orthorhombic ordered ScGa₁.₅Al₀.₅ (Fmmm)
functional: r2SCAN meta-GGA
number of electrons in occupied 3d states per Sc atom: 2.0
E_F-referenced center of mass of the occupied Sc 3d partial DOS: -1.91 eV
number of electrons in occupied 4s states per Ga atom: 1.0
E_F-referenced center of mass of the occupied Ga 4s partial DOS: -7.48 eV
number of electrons in occupied 4p states per Ga atom: 2.4
E_F-referenced center of mass of the occupied Ga 4p partial DOS: -3.56 eV